We ran r2SCAN with semicore states on an O atom (bonded to 1 In, 2 Ga and 1 Zn at 1.86 to 2.35 Å) in melt-quenched amorphous InGaZnO4 (quench rate 3 K/ps) (quenched structure 7, no defects) (remark: such values missed their lab check; a learned potential made the glass) and found that its quadrupole coupling C_Q of ¹⁷O is 2.92 MHz.